Calculated properties

With DFT (r2SCAN), we obtain for Zr6CN2 [P42/mnm] a V/N of 16 Å3/atom. With DFT (PBEsol), we obtain for the (100) surface of PbPd2O4 [I41/a] a work function of 6.0 eV. Calculations on Fe13O15 [P-1] with r²SCAN+U yield a thermal-conductivity-weighted median phonon mean free path Λ50 at 300 K (Boltzmann transport, r2SCAN with Hubbard U) of 26.9 nm, a four-phonon contribution to the total scattering rate of heat-carrying phonons at 300 K (BTE, r2SCAN+U) of 5.8 % and a r2SCAN+U lattice thermal conductivity at 300 K for a grain size of 50 nm, normalized to the bulk value of 69.9 %. With DFT (r2SCAN), we obtain for LaMg12 [I4/mmm] an imaginary part of the interband dielectric function averaged over 800–2500 nm of 62.8, a spectrally averaged (700–1350 nm) volume-normalised absorption of a small nanosphere in water of 2.4 μm² per μm³ and a spectrally averaged (400–700 nm) volume-normalised absorption of a small nanosphere in water of 10.7 μm² per μm³.